Relaxed structures from a DFT study of an adatom of I on free-standing monolayer 2H-MoTe2

They can include metastable forms and reference structures, such as a clean host or a free molecule. Learned potentials proposed many of the starting structures, and made any amorphous part.

A slab (IMo36Te72, net moment 1 μB), relaxed in rev-vdW-DF2:
109
Lattice="21.2289 0 0 -10.6145 18.3848 0 0 0 20" pbc="T T F"
Te 0.002 2.046 6.74
Te 3.535 2.044 6.748
Te 7.074 2.044 6.738
Te 10.612 2.044 6.738
Te 14.152 2.043 6.748
Te 17.685 2.052 6.734
Te 1.768 5.108 6.742
Te 5.305 5.109 6.739
Te 8.843 5.108 6.741
Te 12.382 5.108 6.738
Te 15.92 5.111 6.739
Te -3.538 8.171 6.742
Te -0.001 8.17 6.743
Te 3.536 8.172 6.746
Te 7.074 8.172 6.739
Te 10.612 8.172 6.737
Te 14.153 8.172 6.742
Te -5.307 11.236 6.741
Te -1.769 11.235 6.746
Te 1.769 11.236 6.743
Te 5.305 11.235 6.741
Te 8.842 11.237 6.747
Te 12.386 11.233 6.735
Te -3.539 14.299 6.741
Te 0 14.299 6.741
Te 7.075 14.296 6.739
Te 10.618 14.295 6.734
Te -8.84 17.362 6.735
Te -5.304 17.362 6.736
Te -1.77 17.363 6.742
Te 1.764 17.363 6.738
Te 5.296 17.364 6.733
Te -1.769 5.102 6.754
Te -7.081 14.302 6.75
Te 3.542 14.302 6.753
Te 8.844 17.364 6.782
Mo 7.073 0.002 8.549
Mo 10.614 0.003 8.55
Mo 8.844 3.063 8.548
Mo 12.377 3.068 8.55
Mo 7.072 6.131 8.55
Mo 10.615 6.131 8.548
Mo 14.15 6.127 8.55
Mo 8.843 9.189 8.549
Mo 12.381 9.194 8.548
Mo 10.624 12.256 8.547
Mo -7.071 18.376 8.548
Mo 0.04 0.017 8.56
Mo 17.643 0.027 8.55
Mo 19.458 3.048 8.558
Mo 1.761 3.071 8.556
Mo 5.309 3.068 8.55
Mo 15.925 3.074 8.553
Mo 0.005 6.13 8.555
Mo 3.538 6.126 8.553
Mo 17.684 6.13 8.554
Mo -5.306 9.194 8.551
Mo -1.769 9.189 8.554
Mo 1.766 9.194 8.554
Mo 5.309 9.194 8.552
Mo -3.541 12.258 8.552
Mo 0.002 12.258 8.553
Mo 3.539 12.251 8.554
Mo 7.066 12.26 8.555
Mo 14.151 12.251 8.551
Mo -5.304 15.325 8.552
Mo -1.77 15.318 8.551
Mo 1.764 15.326 8.553
Mo 5.32 15.33 8.557
Mo 8.85 15.277 8.56
Mo 12.371 15.328 8.556
Mo 3.531 18.377 8.552
Te 8.848 17.362 10.273
Te 3.54 2.042 10.357
Te 7.076 2.044 10.36
Te 10.611 2.045 10.36
Te 14.148 2.045 10.355
Te 0.005 2.052 10.38
Te 17.68 2.057 10.376
Te -1.771 5.105 10.359
Te 1.771 5.11 10.368
Te 5.308 5.107 10.363
Te 8.844 5.108 10.356
Te 12.38 5.109 10.36
Te 15.916 5.113 10.366
Te -3.54 8.172 10.364
Te -0.001 8.172 10.366
Te 3.538 8.171 10.361
Te 7.076 8.171 10.362
Te 10.613 8.171 10.359
Te 14.15 8.172 10.357
Te -5.308 11.236 10.363
Te -1.77 11.236 10.361
Te 1.768 11.236 10.365
Te 5.305 11.232 10.367
Te 8.847 11.234 10.356
Te 12.385 11.231 10.363
Te -7.078 14.3 10.358
Te -3.539 14.3 10.363
Te -0.001 14.3 10.363
Te 3.539 14.302 10.358
Te 7.07 14.29 10.379
Te 10.623 14.281 10.377
Te -8.825 17.365 10.377
Te -5.303 17.364 10.364
Te -1.771 17.365 10.357
Te 1.761 17.365 10.365
Te 5.289 17.365 10.375
I 9.52 16.976 13.267

A slab (IMo81Te162, net moment 1 μB), relaxed in r2SCAN+rVV10:
244
Lattice="31.8562 0 0 -15.9281 27.5883 0 0 0 20" pbc="T T F"
Te 28.312 2.053 6.748
Te -14.15 26.564 6.75
Te 10.608 26.565 6.748
Te 0.004 2.047 6.753
Te 3.538 2.044 6.764
Te 7.079 2.044 6.756
Te 10.619 2.044 6.759
Te 14.158 2.044 6.759
Te 17.698 2.044 6.759
Te 21.237 2.044 6.756
Te 24.777 2.043 6.764
Te -1.769 5.105 6.768
Te 1.771 5.111 6.758
Te 5.309 5.109 6.757
Te 8.849 5.109 6.759
Te 12.389 5.109 6.759
Te 15.928 5.109 6.759
Te 19.468 5.109 6.759
Te 23.007 5.109 6.756
Te 26.546 5.113 6.755
Te -3.538 8.174 6.758
Te 0.001 8.174 6.759
Te 3.54 8.174 6.759
Te 7.079 8.174 6.759
Te 10.619 8.174 6.759
Te 14.158 8.174 6.759
Te 17.698 8.174 6.759
Te 21.238 8.174 6.759
Te 24.777 8.174 6.759
Te -5.309 11.24 6.759
Te -1.77 11.24 6.759
Te 1.77 11.24 6.759
Te 5.309 11.24 6.759
Te 8.849 11.24 6.759
Te 12.389 11.24 6.759
Te 15.928 11.24 6.759
Te 19.468 11.24 6.759
Te 23.007 11.24 6.759
Te -7.079 14.305 6.759
Te -3.54 14.305 6.759
Te 0 14.305 6.759
Te 3.54 14.305 6.759
Te 7.079 14.305 6.759
Te 10.619 14.305 6.759
Te 14.158 14.305 6.759
Te 17.698 14.305 6.759
Te 21.237 14.305 6.759
Te -8.849 17.37 6.759
Te -5.309 17.37 6.759
Te -1.77 17.37 6.759
Te 1.77 17.37 6.759
Te 5.309 17.37 6.759
Te 8.849 17.37 6.761
Te 12.388 17.37 6.758
Te 15.928 17.371 6.756
Te 19.468 17.371 6.759
Te -10.617 20.436 6.758
Te -7.079 20.436 6.76
Te -3.54 20.436 6.759
Te 0 20.436 6.759
Te 3.54 20.436 6.759
Te 7.08 20.436 6.76
Te 10.618 20.434 6.759
Te 14.157 20.437 6.766
Te 17.702 20.433 6.755
Te -12.391 23.503 6.767
Te -8.848 23.5 6.758
Te -5.309 23.501 6.759
Te -1.77 23.501 6.759
Te 1.77 23.501 6.759
Te 5.31 23.5 6.759
Te 8.853 23.502 6.77
Te 12.387 23.495 6.754
Te 15.934 23.495 6.751
Te -10.615 26.564 6.753
Te -7.079 26.566 6.759
Te -3.54 26.567 6.759
Te 0 26.567 6.759
Te 3.54 26.567 6.759
Te 7.075 26.565 6.755
Te 14.159 26.566 6.795
Mo 28.271 0.026 8.548
Mo 0.042 0.018 8.557
Mo 7.078 0.001 8.551
Mo 10.619 0 8.553
Mo 14.158 0 8.553
Mo 17.698 0 8.553
Mo 21.238 0.001 8.552
Mo 30.086 3.05 8.556
Mo 1.762 3.071 8.555
Mo 5.313 3.068 8.551
Mo 8.849 3.064 8.552
Mo 12.389 3.065 8.553
Mo 15.928 3.065 8.553
Mo 19.468 3.065 8.553
Mo 23.003 3.068 8.551
Mo 26.552 3.075 8.552
Mo 0.006 6.132 8.555
Mo 3.54 6.128 8.554
Mo 7.079 6.131 8.553
Mo 10.619 6.131 8.553
Mo 14.158 6.131 8.553
Mo 17.698 6.131 8.553
Mo 21.238 6.131 8.553
Mo 24.776 6.129 8.552
Mo 28.311 6.132 8.554
Mo -5.309 9.196 8.553
Mo -1.769 9.194 8.554
Mo 1.77 9.196 8.553
Mo 5.309 9.196 8.553
Mo 8.849 9.196 8.553
Mo 12.389 9.196 8.553
Mo 15.928 9.196 8.553
Mo 19.468 9.196 8.553
Mo 23.007 9.196 8.553
Mo -7.079 12.262 8.553
Mo -3.54 12.262 8.553
Mo 0 12.262 8.553
Mo 3.54 12.262 8.553
Mo 7.079 12.262 8.553
Mo 10.619 12.262 8.553
Mo 14.158 12.262 8.553
Mo 17.698 12.262 8.553
Mo 21.238 12.262 8.553
Mo -8.849 15.327 8.553
Mo -5.309 15.327 8.553
Mo -1.77 15.327 8.553
Mo 1.77 15.327 8.553
Mo 5.309 15.327 8.553
Mo 8.849 15.327 8.553
Mo 12.387 15.327 8.553
Mo 15.929 15.327 8.552
Mo 19.468 15.327 8.553
Mo -10.617 18.393 8.553
Mo -7.079 18.392 8.553
Mo -3.54 18.392 8.553
Mo 0 18.392 8.553
Mo 3.54 18.392 8.553
Mo 7.078 18.393 8.554
Mo 10.621 18.393 8.555
Mo 14.158 18.387 8.553
Mo 17.696 18.393 8.551
Mo -8.85 21.458 8.554
Mo -5.309 21.457 8.553
Mo -1.77 21.457 8.553
Mo 1.77 21.457 8.553
Mo 5.311 21.458 8.554
Mo 8.851 21.451 8.557
Mo 12.38 21.46 8.557
Mo 15.939 21.458 8.552
Mo 19.468 21.451 8.554
Mo -10.614 24.526 8.553
Mo -7.079 24.521 8.553
Mo -3.54 24.523 8.553
Mo 0 24.523 8.553
Mo 3.54 24.523 8.553
Mo 7.075 24.527 8.555
Mo 10.633 24.531 8.558
Mo 14.163 24.477 8.558
Mo 17.687 24.529 8.556
Mo -12.383 27.578 8.55
Mo 8.843 27.579 8.553
Te 3.541 2.042 10.341
Te 7.08 2.043 10.347
Te 10.619 2.044 10.347
Te 14.158 2.044 10.347
Te 17.698 2.044 10.347
Te 21.237 2.044 10.347
Te 24.775 2.045 10.34
Te -1.77 5.106 10.343
Te 5.31 5.108 10.349
Te 8.849 5.109 10.347
Te 12.389 5.109 10.347
Te 15.928 5.109 10.347
Te 19.468 5.109 10.347
Te 23.006 5.109 10.347
Te -3.539 8.174 10.349
Te 3.54 8.174 10.347
Te 7.079 8.174 10.347
Te 10.619 8.174 10.347
Te 14.158 8.174 10.347
Te 17.698 8.174 10.347
Te 21.238 8.174 10.347
Te 24.777 8.174 10.347
Te -5.309 11.24 10.347
Te -1.77 11.24 10.347
Te 1.77 11.24 10.347
Te 5.309 11.24 10.347
Te 8.849 11.24 10.347
Te 12.389 11.24 10.347
Te 15.928 11.24 10.347
Te 19.468 11.24 10.347
Te 23.007 11.24 10.347
Te -7.079 14.305 10.347
Te -3.54 14.305 10.347
Te 0 14.305 10.347
Te 3.54 14.305 10.347
Te 7.079 14.305 10.347
Te 10.619 14.305 10.347
Te 14.158 14.305 10.346
Te 17.698 14.305 10.347
Te 21.237 14.305 10.347
Te -8.849 17.37 10.347
Te -5.309 17.37 10.347
Te -1.77 17.37 10.347
Te 1.77 17.37 10.347
Te 5.309 17.37 10.347
Te 8.849 17.37 10.347
Te 12.389 17.369 10.349
Te 15.928 17.37 10.348
Te 19.468 17.37 10.345
Te -10.618 20.435 10.349
Te -7.079 20.436 10.347
Te -3.54 20.436 10.347
Te 0 20.436 10.347
Te 3.54 20.436 10.347
Te 14.161 20.434 10.343
Te -12.389 23.502 10.344
Te -8.849 23.501 10.349
Te -5.309 23.501 10.347
Te -1.77 23.501 10.347
Te 1.77 23.501 10.347
Te 5.309 23.501 10.349
Te 8.852 23.503 10.344
Te -10.614 26.566 10.35
Te -7.08 26.567 10.345
Te -3.54 26.567 10.347
Te 0 26.567 10.347
Te 3.54 26.567 10.347
Te 14.16 26.566 10.25
Te 0.006 2.052 10.363
Te 28.308 2.057 10.359
Te 1.772 5.111 10.353
Te 26.543 5.114 10.35
Te 0 8.174 10.35
Te 7.079 20.436 10.351
Te 10.618 20.432 10.354
Te 17.701 20.431 10.35
Te 12.384 23.492 10.364
Te 15.937 23.485 10.363
Te -14.14 26.567 10.362
Te 7.073 26.567 10.351
Te 10.603 26.568 10.36
I 14.687 26.259 13.252

A slab (IMo36Te72, charge -1), relaxed in rev-vdW-DF2:
109
Lattice="21.2289 0 0 -10.6145 18.3848 0 0 0 20" pbc="T T F"
Te 0 2.026 6.726
Te 3.531 2.045 6.704
Te 7.072 2.041 6.703
Te 10.615 2.04 6.703
Te 14.157 2.04 6.704
Te 17.698 2.044 6.705
Te -1.765 5.103 6.714
Te 1.764 5.103 6.713
Te 5.302 5.109 6.705
Te 8.843 5.108 6.703
Te 12.386 5.108 6.703
Te 15.927 5.109 6.706
Te -3.535 8.173 6.711
Te 0 8.171 6.713
Te 3.535 8.173 6.711
Te 7.072 8.174 6.706
Te 10.614 8.176 6.704
Te 14.157 8.174 6.705
Te -5.308 11.241 6.713
Te -1.769 11.235 6.713
Te 1.769 11.235 6.714
Te 5.308 11.241 6.714
Te 8.84 11.241 6.704
Te 12.388 11.241 6.704
Te -7.091 14.308 6.726
Te -3.544 14.297 6.713
Te 0 14.296 6.711
Te 3.544 14.298 6.714
Te 7.09 14.307 6.727
Te 10.614 14.312 6.724
Te -8.856 17.357 6.724
Te -5.31 17.357 6.704
Te -1.77 17.358 6.705
Te 1.77 17.358 6.706
Te 5.309 17.356 6.705
Te 8.856 17.357 6.725
Mo 3.541 0.001 8.503
Mo 17.688 0.002 8.505
Mo -1.769 3.063 8.524
Mo 1.769 3.064 8.524
Mo 5.304 3.066 8.511
Mo 8.845 3.064 8.509
Mo 12.384 3.064 8.51
Mo 15.925 3.066 8.512
Mo -3.536 6.129 8.518
Mo 0 6.13 8.523
Mo 3.536 6.129 8.518
Mo 7.074 6.13 8.512
Mo 10.614 6.129 8.509
Mo 14.155 6.13 8.513
Mo -5.305 9.194 8.518
Mo -1.768 9.193 8.522
Mo 1.768 9.193 8.522
Mo 5.305 9.194 8.518
Mo 8.842 9.195 8.511
Mo 12.386 9.194 8.511
Mo -7.076 12.257 8.523
Mo -3.536 12.255 8.522
Mo 0 12.255 8.522
Mo 3.536 12.256 8.523
Mo 7.077 12.257 8.524
Mo 10.614 12.253 8.504
Mo -5.308 15.321 8.523
Mo -1.77 15.318 8.517
Mo 1.77 15.318 8.518
Mo 5.308 15.321 8.525
Mo 8.856 15.327 8.548
Mo 12.372 15.327 8.547
Mo -3.539 18.382 8.511
Mo 0 18.382 8.512
Mo 3.538 18.381 8.512
Mo 10.615 18.372 8.548
Te 0 2.04 10.344
Te 3.539 2.036 10.325
Te 7.074 2.042 10.317
Te 10.614 2.043 10.318
Te 14.155 2.042 10.318
Te 17.69 2.036 10.327
Te -1.769 5.105 10.331
Te 1.769 5.105 10.331
Te 5.307 5.104 10.323
Te 8.845 5.107 10.318
Te 12.383 5.107 10.319
Te 15.922 5.105 10.323
Te -3.539 8.171 10.328
Te 0 8.171 10.332
Te 3.539 8.17 10.328
Te 7.078 8.172 10.323
Te 10.614 8.174 10.318
Te 14.151 8.173 10.323
Te -5.309 11.236 10.33
Te -1.769 11.235 10.332
Te 1.769 11.235 10.332
Te 5.309 11.236 10.331
Te 8.852 11.238 10.326
Te 12.377 11.238 10.325
Te -7.079 14.301 10.344
Te -3.54 14.3 10.33
Te 0 14.3 10.328
Te 3.539 14.3 10.331
Te 7.079 14.301 10.345
Te -5.313 17.368 10.325
Te -1.772 17.364 10.322
Te 1.771 17.364 10.323
Te 5.313 17.368 10.327
Te 10.615 14.286 10.365
Te -8.834 17.37 10.365
Te 8.834 17.37 10.365
I 10.617 16.339 13.297

A slab (IMo81Te162, charge -1), relaxed in r2SCAN+rVV10:
244
Lattice="31.8562 0 0 -15.9281 27.5883 0 0 0 20" pbc="T T F"
Te 3.532 2.047 6.74
Te 7.074 2.041 6.742
Te 10.616 2.04 6.745
Te 14.157 2.041 6.746
Te 17.699 2.041 6.746
Te 21.24 2.04 6.745
Te 24.782 2.041 6.742
Te 28.324 2.047 6.74
Te 5.304 5.11 6.744
Te 8.845 5.108 6.745
Te 12.386 5.108 6.746
Te 15.928 5.108 6.746
Te 19.47 5.108 6.746
Te 23.011 5.108 6.744
Te 26.552 5.11 6.744
Te -3.536 8.174 6.748
Te 0 8.173 6.75
Te 3.536 8.174 6.748
Te 7.076 8.175 6.746
Te 10.616 8.175 6.746
Te 14.157 8.175 6.746
Te 17.699 8.175 6.746
Te 21.24 8.175 6.746
Te 24.781 8.175 6.746
Te -5.307 11.241 6.748
Te -1.769 11.24 6.749
Te 1.769 11.24 6.749
Te 5.307 11.241 6.748
Te 8.847 11.241 6.747
Te 12.387 11.242 6.746
Te 15.928 11.242 6.746
Te 19.469 11.242 6.746
Te 23.01 11.241 6.747
Te -7.077 14.307 6.748
Te -3.538 14.306 6.748
Te 0 14.305 6.749
Te 3.538 14.306 6.748
Te 7.077 14.307 6.748
Te 10.616 14.308 6.746
Te 14.157 14.309 6.745
Te 17.699 14.309 6.744
Te 21.24 14.308 6.746
Te -8.848 17.374 6.748
Te -5.309 17.371 6.749
Te -1.769 17.37 6.749
Te 1.769 17.37 6.749
Te 5.309 17.371 6.749
Te 8.848 17.374 6.748
Te 12.385 17.374 6.744
Te 15.928 17.376 6.742
Te 19.471 17.374 6.744
Te -7.08 20.436 6.75
Te -3.54 20.435 6.749
Te 0 20.434 6.748
Te 3.54 20.435 6.749
Te 7.08 20.436 6.75
Te 14.152 20.441 6.74
Te 17.704 20.441 6.74
Te -5.312 23.498 6.748
Te -1.77 23.499 6.748
Te 1.77 23.499 6.748
Te 5.312 23.498 6.748
Te -10.62 26.558 6.74
Te -7.081 26.561 6.744
Te -3.541 26.563 6.747
Te 0 26.564 6.747
Te 3.541 26.563 6.746
Te 7.081 26.561 6.744
Te 10.62 26.558 6.74
Te 0 2.027 6.763
Te -1.765 5.105 6.751
Te 1.765 5.105 6.751
Te -10.62 20.442 6.751
Te 10.62 20.442 6.751
Te -12.403 23.509 6.763
Te -8.855 23.499 6.751
Te 8.855 23.499 6.751
Te 12.403 23.509 6.763
Te 15.928 23.514 6.759
Te -14.169 26.56 6.759
Te 14.169 26.56 6.759
Mo 3.544 0.002 8.522
Mo 14.158 -0.003 8.54
Mo 17.698 -0.003 8.54
Mo 28.312 0.002 8.522
Mo -1.769 3.065 8.546
Mo 1.769 3.065 8.546
Mo 5.306 3.067 8.534
Mo 8.846 3.064 8.536
Mo 12.387 3.063 8.538
Mo 15.928 3.064 8.539
Mo 19.469 3.063 8.538
Mo 23.01 3.064 8.536
Mo 26.551 3.067 8.534
Mo -3.537 6.132 8.541
Mo 0 6.133 8.545
Mo 3.537 6.132 8.541
Mo 7.076 6.131 8.538
Mo 10.616 6.13 8.538
Mo 14.157 6.13 8.539
Mo 17.699 6.13 8.539
Mo 21.24 6.13 8.538
Mo 24.781 6.131 8.538
Mo -5.307 9.198 8.541
Mo -1.769 9.198 8.543
Mo 1.768 9.198 8.543
Mo 5.307 9.198 8.541
Mo 8.847 9.197 8.54
Mo 12.387 9.197 8.539
Mo 15.928 9.197 8.539
Mo 19.469 9.197 8.539
Mo 23.01 9.197 8.54
Mo -7.077 12.263 8.541
Mo -3.538 12.263 8.542
Mo 0 12.263 8.543
Mo 3.538 12.263 8.542
Mo 7.077 12.263 8.541
Mo 10.617 12.263 8.54
Mo 14.157 12.264 8.538
Mo 17.699 12.264 8.538
Mo 21.239 12.263 8.54
Mo -8.846 15.328 8.541
Mo -5.307 15.327 8.542
Mo -1.769 15.327 8.543
Mo 1.769 15.327 8.543
Mo 5.307 15.327 8.542
Mo 8.846 15.328 8.541
Mo 12.386 15.33 8.538
Mo 15.928 15.33 8.536
Mo 19.47 15.33 8.538
Mo -10.617 18.394 8.541
Mo -7.077 18.392 8.543
Mo -3.538 18.391 8.543
Mo 0 18.391 8.543
Mo 3.538 18.391 8.543
Mo 7.077 18.392 8.543
Mo 10.617 18.394 8.541
Mo 14.155 18.395 8.534
Mo 17.701 18.395 8.534
Mo -12.389 21.459 8.546
Mo -8.847 21.456 8.545
Mo -5.308 21.455 8.543
Mo -1.769 21.456 8.542
Mo 1.769 21.456 8.542
Mo 5.308 21.455 8.543
Mo 8.847 21.456 8.545
Mo 12.389 21.458 8.546
Mo 15.928 21.453 8.522
Mo -10.62 24.523 8.546
Mo -7.08 24.52 8.541
Mo -3.54 24.52 8.541
Mo 0 24.52 8.541
Mo 3.54 24.52 8.541
Mo 7.08 24.52 8.541
Mo 10.62 24.523 8.546
Mo -8.85 27.584 8.534
Mo -5.311 27.585 8.538
Mo 5.311 27.585 8.538
Mo 8.85 27.584 8.534
Mo 14.169 24.529 8.568
Mo 17.687 24.529 8.568
Mo 15.928 27.576 8.568
Te 3.539 2.035 10.332
Te 7.073 2.04 10.327
Te 10.614 2.041 10.331
Te 14.157 2.042 10.332
Te 17.699 2.042 10.332
Te 21.242 2.041 10.331
Te 24.783 2.04 10.327
Te 28.317 2.035 10.332
Te -1.769 5.106 10.338
Te 1.769 5.106 10.338
Te 5.306 5.104 10.332
Te 8.845 5.106 10.331
Te 12.386 5.108 10.332
Te 15.928 5.108 10.332
Te 19.47 5.108 10.331
Te 23.011 5.106 10.331
Te 26.55 5.104 10.332
Te -3.538 8.173 10.335
Te 0 8.175 10.338
Te 3.538 8.173 10.335
Te 7.077 8.173 10.333
Te 10.617 8.174 10.332
Te 14.158 8.175 10.332
Te 17.699 8.175 10.332
Te 21.24 8.174 10.332
Te 24.78 8.173 10.333
Te -5.308 11.24 10.335
Te -1.769 11.24 10.337
Te 1.769 11.24 10.337
Te 5.308 11.24 10.335
Te 8.848 11.24 10.334
Te 12.388 11.242 10.332
Te 15.928 11.243 10.331
Te 19.468 11.242 10.332
Te 23.009 11.24 10.334
Te -7.078 14.306 10.335
Te -3.539 14.306 10.336
Te 0 14.306 10.337
Te 3.539 14.305 10.336
Te 7.078 14.306 10.335
Te 10.619 14.308 10.333
Te 14.159 14.31 10.331
Te 17.698 14.31 10.331
Te 21.238 14.308 10.333
Te -8.849 17.372 10.335
Te -5.309 17.37 10.337
Te -1.769 17.37 10.337
Te 1.769 17.37 10.337
Te 5.309 17.37 10.337
Te 8.849 17.372 10.335
Te 12.391 17.376 10.332
Te 15.928 17.377 10.327
Te 19.465 17.376 10.332
Te -10.621 20.438 10.338
Te -7.079 20.436 10.338
Te -3.539 20.435 10.337
Te 0 20.435 10.336
Te 3.539 20.435 10.337
Te 7.079 20.435 10.339
Te 10.621 20.438 10.339
Te 14.166 20.441 10.332
Te 17.69 20.441 10.332
Te -8.852 23.502 10.338
Te -5.311 23.501 10.335
Te -1.77 23.5 10.335
Te 1.77 23.5 10.335
Te 5.311 23.501 10.335
Te 8.852 23.502 10.338
Te -10.627 26.571 10.332
Te -7.085 26.566 10.332
Te -3.542 26.565 10.333
Te 0 26.565 10.334
Te 3.542 26.565 10.333
Te 7.085 26.566 10.332
Te 10.626 26.571 10.332
Te 0 2.039 10.351
Te -12.393 23.504 10.351
Te 12.393 23.503 10.351
Te 15.928 23.486 10.368
Te -14.145 26.574 10.368
Te 14.145 26.574 10.368
I 15.928 25.544 13.26
